Simulation summary

When a Pt dopant on a Mg site (Pt_Mg) in sellaite (MgF2) is calculated with DD-RSH-CAM (remark: this charge state isn't settled), the r_min(Pt–F), charge state q = +2 is 1.89 Å, the off-center distance of the Pt dopant, charge state +2 is 0.01 Å, the r_min(Pt–F), charge state q = +1 is 1.94 Å, the off-center distance of the Pt dopant, charge state +1 is 0.01 Å, the r_min(Pt–F), charge state q = 0 is 2.15 Å and the off-center distance of the Pt dopant, charge state 0 is 0.00 Å.